Calculations on As substituting for Si at the Σ9 (221)[1-10] symmetric tilt grain boundary in diamond-cubic Si (substituting at Si site lying 1.6 Å from the boundary plane, total charge 0, one solute atom per 1.33 nm²) with r2SCAN (remark: not checked against measurements; a carrier is delocalized, so it depends on the cell's size) yield a segregation energy relative to a substitutional site in bulk Si (negative = favorable segregation) of 0.00 eV.